DFT results

With MACE-MPA-0 (machine-learned potential), we obtain for Pd5ZnSe in P4/mmm an E_form of -0.31 eV/atom.